Computed values

| Compound | System | Method | Remark | Absolute domain-to-domain energy difference of the defect [eV] |
|---|---|---|---|---|
| Si in place of Hf paired with a vacancy of O at the 180° domain wall on (100) in polar orthorhombic (Pca21) Hf0.5Zr0.5O2 | with the tetragonal pattern reversed and the polar layers in register, cations ordered in planes that alternate along c, charge 0, defect at (0, 0, 0) and (0.25, -0.25, 0.25) of the non-polar parent's cell, 3-fold O site, one defect per 51 Å² of wall | LDA on r²SCAN+rVV10 geometries | not checked against measurements; the defect partly reverses its neighbours | 0.023 |